Computed values

Calculations on CaMg2 (Fd-3m) with r2SCAN yield a net magnetization of 0.00 μB/atom. Calculations on BaMn2F6 (C2/m) with r2SCAN+U yield a volume of 17.2 A^3/atom. Calculations on Ba3In2O6 (I4/mmm) with PBE yield a net magnetization of 0.00 μB/atom. With r2SCAN+rVV10, we obtain for CrSiO2F2 (Cmcm) a crystallographic density D_x of 3.29 g cm⁻³, an energy above the convex hull of competing phases of 88 meV atom⁻¹ and an E_coh per atom of 5.50 eV atom⁻¹.